DFT results

Crystal, Space group, System, Functional, Remark, Result
ordered ZrIn0.5Al0.5 (110) surface, "Pmmm, orthorhombic", 10.0 Å film, hybrid DFT (HSE06), -, calculated E_gap 0.00 eV
Al4In8P6Sb3As3, "Cm, monoclinic", -, DFT (r2SCAN), -, average volume per atom 26.7 Å³/atom
Ti3SiO8, "Immm, orthorhombic", -, DFT (r2SCAN), -, compression modulus 248 GPa
Hf2ZnSi, P21/m, "(100) surface, 9.9 Å film", DFT (PBEsol), -, E_surf 2.17 J/m²
InAg3Mg2 (11-20) surface, "P-3m1, trigonal", 9.4 Å film, SCAN+rVV10, doubtful: it includes the strain energy of another functional's geometry, E_surf 0.99 J/m²
Cu4Ca2GeAs3, "P-4m2, tetragonal", "neutral antisite As on the Cu sublattice (site 1 of 3), 30-atom cell", DFT (LDA), -, density of states N(E) averaged over approximately E_F ± 0.4 eV 0.238 states/eV per atom
rock-salt TiC, Fm-3m, "Mg substituting for Ti, 1 in 27", DFT (r2SCAN), -, "a 4.335 Å; ⟨d_NN⟩ (dopant site, 6-fold coordination) 2.237 Å; lattice volume change on a per-atom basis 0.492 %"
PtLaAs, -, "(110) surface slab, about 7 Å thick (on the ordered crystal's own axes)", DFT (r2SCAN), -, electron affinity (EA) 3.47 eV